r2SCAN shifted to the HSE06 gap gives Tl3Cd2F7 [I4/mmm, no. 139] a refractive index at 589 nm (E ⊥ c) of 1.82 and a refractive index along the c axis at 589 nm of 1.84.

DFT (r2SCAN) gives Ti5Ge3 [I4/mcm] a Ti 3d partial density of states at the Fermi level per eV per Ti atom of 0.99, a Ge 4s partial density of states at the Fermi level per eV per Ge atom of 0.008 and a Ge 4p partial density of states at the Fermi level per eV per Ge atom of 0.12.

DFT (r2SCAN) gives Sc2FeGe2 [C2/m, no. 12] a resistivity–mean free path product along the worst axis of 66.0 ×10⁻¹⁶ Ω m².

r2SCAN+U predicts that Cs3Np2OCl10 [C2/m, no. 12] has a net spin moment μS from a spin-orbit calculation of 4.74 μB per formula unit.